Simulation summary

When v_In^× in indium gallium aluminum antimonide InGaAlSb3 in P3m1 (24 atoms per supercell, pure elements as reference) is calculated with PET-OMAD-S+D3(BJ) (machine-learned potential), the E_form is 1.8 eV.
When v_Hf^× (site 1 of 2) in Hf2GeSiO8 in I-4m2 (36 atoms per supercell, pure elements as reference) is calculated with LDA (remark: doubtful: it includes the strain energy of another functional's geometry), the E_form is 19.2 eV.
We ran PW91 on F_i^× in cotunnite-type calcium dihydride (Ca-rich case, periodic cell with 24 atoms) (remark: doubtful: it includes the strain energy of another functional's geometry) and found that its E_form is -3.0 eV.
When v_As^× (next to 6 Hf and 3 Ru) in hafnium ruthenium bismuth arsenide Hf3Ru3BiAs2 in P3 (27 atoms per supercell, pure elements as reference) is calculated with PET-OMat-S (machine-learned potential) (remark: doubtful), the E_form is 2.3 eV.
When O_i^× in fluorite calcium difluoride (Ca-rich case, periodic cell with 24 atoms) is calculated with PBE+D2 (remark: doubtful: it includes the strain energy of another functional's geometry), the E_form is 3.1 eV.
We ran LDA on O_i^× in NbTaCN in R3m (28 atoms per supercell, pure elements as reference) and found that its E_form is 0.3 eV.
We ran PBEsol on a neutral Ga-on-P antisite (next to 1 Al and 3 Ga) in GaAlP2 in R3m (28-atom cell, from the pure elements) (remark: doubtful: it includes the strain energy of another functional's geometry) and found that its E_form is 2.9 eV.
We ran rSCAN on As_Al^× (site 2 of 2) in gallium aluminum arsenide GaAl2As3 in P3m1 (24 atoms per supercell, pure elements as reference) (remark: doubtful: it includes the strain energy of another functional's geometry) and found that its E_form is 2.7 eV.
We ran optB88-vdW on Ni_Ag^× in intermetallic RuNi2AgAl4 in P4/mmm (32 atoms per supercell, pure elements as reference) (remark: doubtful: it includes the strain energy of another functional's geometry) and found that its E_form is -2.1 eV.
When v_Ti^× in intermetallic TiCo2Mn in Fm-3m (32 atoms per supercell, pure elements as reference) is calculated with PET-OMat-S (machine-learned potential), the E_form is 3.3 eV.
We ran PBE+D3(BJ) on a neutral Zn-on-Sn antisite in Cu2ZnSnS4 in I-42m (32-atom cell, from the pure elements) (remark: doubtful: it includes the strain energy of another functional's geometry) and found that its E_form is 0.0 eV.
We ran PBE+D3(BJ) on a neutral Se vacancy in Zr2S3Se in P3m1 (24-atom cell, from the pure elements) and found that its E_form is 3.3 eV.
We ran PBE on v_Bi^× in a sheet of lanthanum bismuth iodide LaBiI6 (32 atoms per supercell, pure elements as reference) and found that its E_form is 4.2 eV.
When v_C^× (4-fold site) in Si3CGe2 in P3m1 (36 atoms per supercell, pure elements as reference) is calculated with PET-OMat-S (machine-learned potential), the E_form is -2.0 eV.
When v_Se^× (site 1 of 4) in Bi7AsSe4 in P3m1 (36 atoms per supercell, pure elements as reference) is calculated with PET-OMAD-S (machine-learned potential), the E_form is 1.0 eV.
We ran PBEsol on As_B^× in cristobalite-type boron arsenate (30 atoms per supercell, pure elements as reference) and found that its E_form is 5.2 eV.
We ran PET-MAD-S 1.6+D3(BJ) (machine-learned potential) on a neutral S vacancy (site 3 of 7) in HfSn3S7Se in P3m1 (36-atom cell, from the pure elements) and found that its E_form is 1.9 eV.
When v_Mo^× (next to 6 Se) in MoSeTe in P-6m2 (24 atoms per supercell, pure elements as reference) is calculated with RPBE (remark: doubtful: it includes the strain energy of another functional's geometry), the E_form is 4.8 eV.
When v_Ir^× in lanthanum iridium silicide LaIrSi3 in I4mm (25 atoms per supercell, pure elements as reference) is calculated with rSCAN (remark: doubtful: it includes the strain energy of another functional's geometry), the E_form is 4.0 eV.
When v_N^× (site 2 of 2) in beta-trisilicon tetranitride (Si-rich case, periodic cell with 28 atoms) is calculated with WC (remark: doubtful: it includes the strain energy of another functional's geometry), the E_form is 3.7 eV.
When Zr_Ni^× (16-fold site) in intermetallic ZrNi5 in F-43m (Zr-rich case, periodic cell with 24 atoms) is calculated with PET-OMat-S (machine-learned potential), the E_form is -1.4 eV.
We ran PBEsol on v_Zr^× in cubic Laves phase W2Zr (W-rich case, periodic cell with 24 atoms) and found that its E_form is 6.1 eV.
When v_Ga^× in spinel cadmium gallium oxide in Fd-3m (28 atoms per supercell, pure elements as reference) is calculated with PBE (remark: doubtful: it includes the strain energy of another functional's geometry), the E_form is 8.8 eV.
When a neutral Zn-on-Mg antisite in MgZnSi2N4 in Pc (32-atom cell, from the pure elements) is calculated with r2SCAN+D3(BJ)-ATM, the E_form is 1.7 eV.